{"compound": "Nb(CH3) adsorbed on Si-terminated NbSi2(10-12) precovered with 9.8 Si per nm²", "system": "1.53 nm² cell", "method": "rev-vdW-DF2", "minimum bond length from adsorbed-species niobium to surface silicon [Å]": 2.56, "nearest-neighbour distance from adsorbate Nb to surface Nb [Å]": 3.35, "intra-adsorbate Nb–C bond length [Å]": 2.16, "r_max(C–H), adsorbate-internal bonds [Å]": 1.12}